Simulation summary

- chromium thiophosphate [C2/m]: optB88-vdW magnetic moment 0.5 μB per atom
- SSe$_3$Sn$_2$ [P$\bar{3}$m1], P-3m1 order with 25% unlike pairs: PBEsol+D3(BJ) (remark: doubtful: it relaxed to a cell whose proportions differ from the given one's by over 8%) energy per atom referenced to the P3m1 atomic arrangement 0.030 meV atom⁻¹